First-principles data

At the transition-state theory on optB88-vdW//r2SCAN+rVV10 level, the reaction nPrCOOH → C4H7O2* + H* (by O-H scission, opening one of the surface's Si-O bonds; nPrCOOH = butanoic acid) on a-SiO2 (4.1 OH/nm²) (1.45 nm² cell, gas at 10 Pa) (remark: r2SCAN+rVV10 missed its lab check on sticking probabilities; one patch of a glass that a learned potential made; the product can fall back, so it assumes a further step that takes 1 s; the slab has a lower form; with estimated vibrations) shows a log10 of the net rate per site in s⁻¹ at 150 °C, ignoring competing reactions of -7.2, a log10 of the net rate per site in s⁻¹ at 250 °C, ignoring competing reactions of -6.8, a log10 of the net rate per site in s⁻¹ at 350 °C, ignoring competing reactions of -8.1 and a log10 of the net rate per site in s⁻¹ at 450 °C, ignoring competing reactions of -9.0.
According to transition-state theory on ωB97M-V//r2SCAN+rVV10, the reaction C2H5* → C2H4 + H* at a full inhibitor layer of iodoethane (bound by EtI → C2H5* + I*; 1.7 per nm²) on amorphous HfO2 with 6.7 OH per nm² (1.19 nm² cell) (remark: r2SCAN+rVV10 missed its lab check on layers' densities and losses; one patch of a glass that a learned potential made) has a log10 of the net rate per site in s⁻¹ at 150 °C, ignoring competing reactions of -13.2, a log10 of the net rate per site in s⁻¹ at 250 °C, ignoring competing reactions of -8.2, a log10 of the net rate per site in s⁻¹ at 350 °C, ignoring competing reactions of -4.7 and a log10 of the net rate per site in s⁻¹ at 450 °C, ignoring competing reactions of -2.3.
At the transition-state theory on HSE06-D3(BJ)//r2SCAN+rVV10 level, the reaction [CH3O3S]* + Ru(EtCp)2 → EtCp* + [CH3O3S]Ru(EtCp) (Ru(EtCp)2 = bis(ethylcyclopentadienyl)ruthenium) at a full inhibitor layer of methanesulfonic acid (bound by MeSO3H + NH2* → CH3SO3* + NH3; 3.4 per nm²) on a-Si3N4 with an areal density of 4.3 per nm² for NH2 and 4.3 per nm² for NH (1.16 nm² cell, gas at 10 Pa) (remark: not checked against measurements; from a constrained structure, not a true saddle; its edge-sharing tetrahedra may be unusually reactive; one patch of a glass that a learned potential made; the final products' energy is unknown; the slab has a lower form; with estimated vibrations) shows a log10 of the net rate per site in s⁻¹ at 150 °C, ignoring competing reactions of -64.3, a log10 of the net rate per site in s⁻¹ at 250 °C, ignoring competing reactions of -52.3 and a log10 of the net rate per site in s⁻¹ at 350 °C, ignoring competing reactions of -44.1.
At the transition-state theory on optB88-vdW//r2SCAN+rVV10 level, the reaction HfCp2Cl2 → Hf(C5H5)2Cl* + Cl* (HfCp2Cl2 = dichlorobis(cyclopentadienyl)hafnium) on a-Al2O3 (7.2 OH/nm²) (1.11 nm² cell, gas at 10 Pa) (remark: r2SCAN+rVV10 missed its lab check on sticking probabilities; one patch of a glass that a learned potential made; the product can fall back, so it assumes a further step that takes 1 s; the product isn't quite the equation's; the slab has a lower form) shows a log10 of the net rate per site in s⁻¹ at 150 °C, ignoring competing reactions of 0.6, a log10 of the net rate per site in s⁻¹ at 250 °C, ignoring competing reactions of -0.7, a log10 of the net rate per site in s⁻¹ at 350 °C, ignoring competing reactions of -2.9 and a log10 of the net rate per site in s⁻¹ at 450 °C, ignoring competing reactions of -4.5.
At the transition-state theory on optB88-vdW//r2SCAN+rVV10 level, the reaction Ta(NMe2)5 → C10H29N5Ta* + H* (by C-H scission; Ta(NMe2)5 = pentakis(dimethylamido)tantalum) at a full inhibitor layer of aniline (bound by aniline → C6H6N* + ½ H2; 1.9 per nm²) on bare Ru(0001) (1.57 nm² cell, gas at 10 Pa) (remark: not checked against measurements; a product has no bond to the surface, and might desorb; assumes that the H is carried off; with estimated vibrations) shows a log10 of the net rate per site in s⁻¹ at 150 °C, ignoring competing reactions of 0.1, a log10 of the net rate per site in s⁻¹ at 250 °C, ignoring competing reactions of -1.1 and a log10 of the net rate per site in s⁻¹ at 350 °C, ignoring competing reactions of -1.9.
According to transition-state theory on r2SCAN+rVV10, the reaction Ru(EtCp)2 → C14H17Ru* + H* (by C-H scission; Ru(EtCp)2 = bis(ethylcyclopentadienyl)ruthenium) at a full inhibitor layer of bis(dimethylamino)dimethylsilane (bound by SiMe2(NMe2)2 → SiC4H12N* + C2H6N*; 1.3 per nm²) on bare W(110) (1.48 nm² cell, gas at 10 Pa) (remark: not checked against measurements; an unconfirmed saddle; assumes that the H is carried off; the inhibitors move aside, over an unknown barrier; with estimated vibrations) has a log10 of the net rate per site in s⁻¹ at 150 °C, ignoring competing reactions of -6.1, a log10 of the net rate per site in s⁻¹ at 250 °C, ignoring competing reactions of -5.3 and a log10 of the net rate per site in s⁻¹ at 350 °C, ignoring competing reactions of -4.7.